Calculated properties

## CaAg2MgF6 [P21/c]
r2SCAN+rVV10 results
total magnetic moment per atom: 0.0 μB/atom